First-principles data

| formula | case | method | remark | binding energy of occupied level 15 (counted from the highest, with levels of like energy grouped) [eV] | binding energy of occupied level 16 (counted from the highest, with levels of like energy grouped) [eV] | binding energy of occupied level 17 (counted from the highest, with levels of like energy grouped) [eV] | binding energy of occupied level 18 (counted from the highest, with levels of like energy grouped) [eV] |
|---|---|---|---|---|---|---|---|
| gaseous BCpCl2 | name: dichloro(cyclopentadienyl)borane | G0W0@ωB97X-D3(BJ)//ωB97X-D3(BJ) | not checked against measurements | 22.8 | 25.3 | 26.2 | 27.0 |